| Formula | Method | Result |
|---|---|---|
| crystal of silicon grown at 1200 °C with indium impurities at a density of 10^17.25 cm⁻³ | Our DFT code (r²SCAN) | log₁₀ of the valence-band hole concentration in cm⁻³ 17.11 |
| CuInS2 with Na impurities at 10^15 cm⁻³, obtained under growth conditions of T = 350 °C, anion share 1 and Cu share 1 | VASP (PBEsol) | log₁₀ of the valence-band hole concentration in cm⁻³ 19.92; log₁₀ of the concentration of compensating charges in cm⁻³ 13.65; supersaturation Δμ -0.0924 eV |
| solid solution of 50 mol% GaP in GaAs, Be-doped at a level of 10^18.3 cm⁻³, grown under hydrogen (10^−1 bar, 720 °C, anion share 0.75) and thermally annealed at 550 °C | VASP (PBEsol) | log₁₀ of the valence-band hole concentration in cm⁻³ 18.23; acceptor level E_A 0.0297 eV; log₁₀ of the concentration of compensating charges in cm⁻³ 13.95; supersaturation Δμ -0.709 eV |
| GaAs, doped with 10^17.08 cm⁻³ Ge, grown at 800 °C with anion share 0 | VASP (PBEsol) | log₁₀ of the valence-band hole concentration in cm⁻³ 17.45; log₁₀ of the concentration of compensating charges in cm⁻³ 12.92; log₁₀ solid solubility (cm⁻³) 20.31; supersaturation Δμ -1.04 eV |
| ZnTe with 10^19.8 phosphorus dopant atoms per cubic centimetre, synthesized at 1000 °C with the anion share set to 0.18 | Our DFT code (r²SCAN) | log₁₀ of the valence-band hole concentration in cm⁻³ 19.80; log₁₀ of the concentration of compensating charges in cm⁻³ 15.38; log₁₀ solid solubility (cm⁻³) 20.47; supersaturation Δμ -0.391 eV |
| crystal of GaAs with zinc doping of 10^17.85 per cm³, thermally annealed at 400 °C following 720 °C growth at anion share 0.7 under hydrogen at 10^−1 bar | VASP (PBEsol with hybrid band edges) | log₁₀ of the valence-band hole concentration in cm⁻³ 17.78; log₁₀ of the concentration of compensating charges in cm⁻³ 14.95; log₁₀ solid solubility (cm⁻³) 20.00; supersaturation Δμ -0.861 eV |
| crystal of silicon grown at 1100 °C with zinc impurities at a density of 10^16.95 cm⁻³ | Our DFT code (r²SCAN) | log₁₀ of the valence-band hole concentration in cm⁻³ 16.93; supersaturation Δμ 0.0102 eV |
| GaAs with 10^18.3 magnesium dopant atoms per cubic centimetre, synthesized at 900 °C with the anion share set to 0.6 | Our DFT code (r²SCAN) | log₁₀ of the valence-band hole concentration in cm⁻³ 18.30; acceptor level E_A 0.0208 eV; log₁₀ of the concentration of compensating charges in cm⁻³ 13.52; supersaturation Δμ -0.622 eV |
| CuScO2 with Mg impurities at 10^20.7 cm⁻³, obtained under growth conditions of T = 1100 °C, anion share 0.75 and Cu share 1 | VASP (PBEsol with hybrid band edges) | log₁₀ of the valence-band hole concentration in cm⁻³ 18.58; log₁₀ solid solubility (cm⁻³) 20.78; supersaturation Δμ -0.0430 eV |
| Tl-doped (10^18.55 cm⁻³) SnS alloyed with 10% SnSe and grown at 400 °C with an anion share of 0.85 | Our DFT code (r²SCAN) | log₁₀ of the valence-band hole concentration in cm⁻³ 19.68; log₁₀ of the concentration of compensating charges in cm⁻³ 12.76 |
| Li-doped (10^17.3 cm⁻³) ZnTe alloyed with 30% MgTe and grown at 1000 °C with an anion share of 0.8 | VASP (PBEsol with hybrid band edges) | log₁₀ of the valence-band hole concentration in cm⁻³ 17.01; acceptor level E_A 0.0935 eV; log₁₀ solid solubility (cm⁻³) 21.20; supersaturation Δμ -0.896 eV |
| CdTe with 10^18.5 copper dopant atoms per cubic centimetre, synthesized at 700 °C with the anion share set to 0.9 | HSE (33% exact exchange) defect energies in mass action | log₁₀ of the valence-band hole concentration in cm⁻³ 17.95; log₁₀ of the concentration of compensating charges in cm⁻³ 16.49; supersaturation Δμ -0.428 eV |